{"compound": "Ag3Tl2BiO6", "space_group": "C2/m", "method": "HSE", "E_f [eV/atom]": -0.5}
{"compound": "YAg2Sr", "space_group": "Fm-3m", "method": "TPSS", "E_f [eV/atom]": -0.2}